alpha-NbO2 (I41/a), F on O's site, on the 16f site with 3 Nb neighbours at a mean 2.08 Å by DD-RSH-CAM -> closest fluorine–niobium distance, charge state +1 2.12 angstrom, F off-site displacement, q = +1 0.03 angstrom, closest fluorine–niobium distance, charge state 0 2.14 angstrom, F off-site displacement, q = 0 0.08 angstrom
Si2Cl6 on Si-terminated NiSi2(111) with 5.2 preadsorbed CO per nm², supercell area of 1.15 nm² by rev-vdW-DF2 -> net QTAIM charge on the adsorbate -0.01 e, work-function difference between the surface with and without the adsorbate -0.18 eV, upper end of the adsorbate's harmonic vibrational spectrum 596 cm^-1
Ta2N (P-31m), S trapped at a vacancy of Ta, S next to 5 Ta and 1 N, host N displaced off the lattice sites by RPBE on rescaled r2SCAN geometries (remark: not checked against measurements; the lowest interstitial has a host atom off its site, which may take a high barrier to reach; in the undisturbed crystal it would dissolve less, bind to vacancies more strongly and perhaps move faster) -> E_b of interstitial S to the vacancy (no ZPE, E_b > 0 for attraction) 2.80 eV, vacancy trap binding energy for the sulfur interstitial (attraction positive, r2SCAN ZPVE included) 2.82 eV
Cl/W(110) at a coverage of 7.1 atoms/nm², recoil ejection of W from the surface, kick along the outward normal to the W atom, which has 10 W-W and 2 W-Cl bonds to the surface and lies 1.93 Å below the highest atom, 0.85 nm² cell at 0 K, one trajectory after a recoil of 13.18 eV, the departing fragment being the kicked atoms with any ligands that hung on them, less any that have broken away by r2SCAN molecular dynamics -> retarding force on the leaving fragment at 15.07 fs 4.80 eV/Å, retarding force on the leaving fragment at 31.36 fs 6.08 eV/Å, retarding force on the leaving fragment at 47.26 fs 3.57 eV/Å, retarding force on the leaving fragment at 69.23 fs 3.11 eV/Å, retarding force on the leaving fragment at 95 fs 2.69 eV/Å, retarding force on the leaving fragment at 121.79 fs 1.94 eV/Å